DFT-r2SCAN predicts that CsMg₄As₃ (No. 123) has a CBM effective mass of 0.36 m0.
DFT-HSE06 gives cubic Laves phase NbCr₂ (+0.5% biaxial strain in the (001) plane) (remark: without LO-TO splitting) an ω_max(Γ) of 416 1/cm.